DFT results

Crystal & Symmetry & System & Functional & Remark & Result \\
\hline
La3Rh9P2 & P-3m1 & - & vdW-DF-cx & - & DOS within ~0.4 eV of E_F 0.621 states/eV per atom \\
tetragonal ZnAgSc₄ & P4/mmm & Cd incorporated on the Zn sublattice (Cd(Zn)), sublattice concentration 1/4 & HISS & - & DOS within ~0.4 eV of E_F 0.936 states/eV per atom \\
YAgAl & P3m1 & Cu substituting for Ag, 1 in 18 & GGA-PBEsol & - & DOS within ~0.4 eV of E_F 0.636 states/eV per atom \\
MnFeSi2 & Fm-3m & Ni substituting for Mn, 1 in 8 & r²SCAN & - & DOS within ~0.4 eV of E_F 0.582 states/eV per atom \\
3R-TaSe₂ & - & In incorporated on the Ta sublattice (In(Ta)), doped with 25% indium & HSE06+D3(BJ) & - & DOS within ~0.4 eV of E_F 0.095 states/eV per atom \\
Y8As3Te4Se & R-3m & - & r2SCAN-L & - & DOS within ~0.4 eV of E_F 0.404 states/eV per atom \\
trigonal SnGe₅ & P3̄m1 & neutral missing Ge atom (v(Ge)) (site 3 of 5), 36 atoms/cell & GGA-PBEsol & doubtful & DOS within ~0.4 eV of E_F 0.226 states/eV per atom \\
tetragonal UOSe & P4/nmm & - & GGA-PBEsol & doubtful & DOS within ~0.4 eV of E_F 1.735 states/eV per atom; DOS spin polarization near E_F 92.62 % \\
rhombohedral SnInSb & R3m & Tl incorporated on the In sublattice (Tl(In)) (site 1 of 2), sublattice concentration 1/8 & r2SCAN+SOC & - & DOS within ~0.4 eV of E_F 0.393 states/eV per atom \\
Ag4Cu2Ni3 & Cm & - & GGA-PBEsol & - & DOS within ~0.4 eV of E_F 0.898 states/eV per atom; DOS spin polarization near E_F -15.16 %; max. atomic spin moment m_s 0.235 Bohr magnetons; alloy formation enthalpy from the C2/m parent compounds Ag₄Cu₅ and Ag₄Ni₅ 11.18 meV per atom \\
ZrCrNi4 & F-43m & - & HSE & not the ground state & DOS within ~0.4 eV of E_F 0.429 states/eV per atom; DOS spin polarization near E_F -9.05 %; max. atomic spin moment m_s 3.863 Bohr magnetons \\
monoclinic NiRhSiGe₃ & Cm & - & GGA-PBEsol & - & DOS within ~0.4 eV of E_F 0.352 states/eV per atom; alloy formation enthalpy from the R3̄m parent compounds RhNiSi₄ and RhNiGe₄ 24.29 meV per atom \\